Crystal  Symmetry  System  Method  Result
Ti2WB2  -  slab cut parallel to the (100) plane, film thickness ~9 Å, plane indexed on the ordered lattice, Hf replacing the outermost Ti atoms  DFT-PBEsol  average distance from each atom to its closest neighbor 2.097 Å; distance between the outermost atomic planes 8.230 Å; distance from a substituted site to the nearest host atom in the film 2.358 Å
monoclinic Tl2ZrSe3  P2_1/m  (010) surface, 4.0 Å thick layer  DFT-HSE06  average distance from each atom to its closest neighbor 2.703 Å; geometric slab thickness excluding atomic radii 2.963 Å; shortest nearest-neighbor distance 2.490 Å
monoclinic Sr2SnS3  C2/c  (100) surface, 12.6 Å thick layer  DFT-PBEsol  average distance from each atom to its closest neighbor 2.844 Å; geometric slab thickness excluding atomic radii 10.42 Å; shortest nearest-neighbor distance 2.796 Å
tetragonal CeNi2Si2  I4/mmm  (100) surface, 6.0 Å thick layer  DFT-PBEsol  average distance from each atom to its closest neighbor 2.384 Å; geometric slab thickness excluding atomic radii 4.102 Å; shortest nearest-neighbor distance 2.198 Å
tetragonal Ti2MnIn  P4/mmm  (110) surface, 4.3 Å thick layer  DFT-r2SCAN  average distance from each atom to its closest neighbor 2.497 Å; geometric slab thickness excluding atomic radii 2.472 Å; shortest nearest-neighbor distance 2.336 Å
orthorhombic ZrP2O7  Pnnm  (001) surface, 5.4 Å thick layer  DFT-r2SCAN  average distance from each atom to its closest neighbor 1.562 Å; geometric slab thickness excluding atomic radii 6.163 Å; shortest nearest-neighbor distance 1.446 Å
monoclinic NiCu6  C2/m  (001) surface, 7.5 Å thick layer  DFT-PBEsol  average distance from each atom to its closest neighbor 2.461 Å; geometric slab thickness excluding atomic radii 6.244 Å; shortest nearest-neighbor distance 2.449 Å
monoclinic InGa4P4As  Cm  (010) surface, 7.9 Å thick layer  DFT-HSE06  average distance from each atom to its closest neighbor 2.368 Å; geometric slab thickness excluding atomic radii 6.557 Å; shortest nearest-neighbor distance 2.321 Å
tetragonal Na2TlPS4  I-42m  (100) surface, 10.6 Å thick layer  DFT-HSE06  average distance from each atom to its closest neighbor 2.370 Å; geometric slab thickness excluding atomic radii 9.528 Å; shortest nearest-neighbor distance 2.023 Å
tetragonal InBN2  I-42d  (110) surface, 4.8 Å thick layer  DFT-HSE06  average distance from each atom to its closest neighbor 1.645 Å; geometric slab thickness excluding atomic radii 3.701 Å; shortest nearest-neighbor distance 1.457 Å
Mo2S3Te  Pmc21  sheet, 1 layer  r2SCAN+rVV10  average distance from each atom to its closest neighbor 2.451 Å; distance between the outermost atomic planes 3.481 Å; a-axis length 3.261 Å; lattice parameter b 5.613 Å
orthorhombic LuPtAl  Pnma  (100) surface, 10.0 Å thick layer  DFT-r2SCAN  average distance from each atom to its closest neighbor 2.635 Å; geometric slab thickness excluding atomic radii 9.273 Å; shortest nearest-neighbor distance 2.521 Å
cubic BaSi2  -  (001) surface, 8.3 Å thick layer  DFT-r2SCAN  average distance from each atom to its closest neighbor 2.662 Å; geometric slab thickness excluding atomic radii 6.924 Å; shortest nearest-neighbor distance 2.306 Å
tetragonal ZrCoGe  P4/nmm  (001) surface, 12.8 Å thick layer  DFT-r2SCAN  average distance from each atom to its closest neighbor 2.519 Å; geometric slab thickness excluding atomic radii 10.18 Å; shortest nearest-neighbor distance 2.418 Å
NaAgF2  R-3m  (010) surface, 9.8 Å film  DFT-PBEsol  average distance from each atom to its closest neighbor 2.083 Å; geometric slab thickness excluding atomic radii 8.088 Å; shortest nearest-neighbor distance 2.032 Å
tetragonal Pd8Sn  I4/mmm  (110) surface, 5.9 Å thick layer  DFT-r2SCAN  average distance from each atom to its closest neighbor 2.757 Å; geometric slab thickness excluding atomic radii 3.909 Å; shortest nearest-neighbor distance 2.744 Å
hexagonal HfNiAl  P-62m  (10-10) surface, 17.7 Å thick layer  DFT-r2SCAN  average distance from each atom to its closest neighbor 2.528 Å; geometric slab thickness excluding atomic radii 16.42 Å; shortest nearest-neighbor distance 2.406 Å
orthorhombic ZrSnTe4  Cmc2_1  freestanding sheet, 2 layers thick  r2SCAN+D3(BJ)  average distance from each atom to its closest neighbor 2.830 Å; distance between the outermost atomic planes 15.83 Å; average spacing between adjacent layers 8.255 Å
orthorhombic RuGa2  Fddd  (001) surface, 10.8 Å thick layer  DFT-r2SCAN  average distance from each atom to its closest neighbor 2.549 Å; geometric slab thickness excluding atomic radii 8.864 Å; shortest nearest-neighbor distance 2.490 Å
orthorhombic UReB4  Cmmm  (010) surface, 4.6 Å thick layer  DFT-r2SCAN  average distance from each atom to its closest neighbor 1.999 Å; geometric slab thickness excluding atomic radii 3.472 Å; shortest nearest-neighbor distance 1.718 Å
K4ZnSb2  R-3m  (10-10) surface, 5.1 Å film  DFT-r2SCAN  average distance from each atom to its closest neighbor 2.974 Å; geometric slab thickness excluding atomic radii 7.617 Å; shortest nearest-neighbor distance 2.442 Å
rhombohedral Sr2NiCu  R3m  (11-20) surface, 4.2 Å thick layer  DFT-r2SCAN  average distance from each atom to its closest neighbor 2.570 Å; geometric slab thickness excluding atomic radii 2.409 Å; shortest nearest-neighbor distance 2.262 Å
TiTaMn  -  slab cut parallel to the (110) plane, thickness ~11 Å, Fe replacing the outermost Mn atoms  DFT-PBEsol  average distance from each atom to its closest neighbor 2.479 Å; distance between the outermost atomic planes 8.457 Å; distance from a substituted site to the nearest host atom in the film 2.429 Å
Sr2ZnGa2  C2/m  (010) surface, 7.1 Å film  DFT-PBEsol  average distance from each atom to its closest neighbor 2.814 Å; geometric slab thickness excluding atomic radii 4.960 Å; shortest nearest-neighbor distance 2.423 Å